DFT results

- AlCu$_3$Ca$_2$ (P6$_3$/mmc): OFR2 (remark: doubtful: it includes the strain energy of another functional's geometry) energy of formation -0.2 eV per atom
- ZnHgCd$_4$Te$_6$ (Cm), $\mathrm{Zn_{Te}}^{×}$ center (site 5 of 6), 36-atom supercell: HSEsol (remark: doubtful: the step to a band edge, which was taken from another method's bands, may not hold here) calculated widest gap near the Fermi level 0.961 eV, calculated gap between filled and empty levels 0.961 eV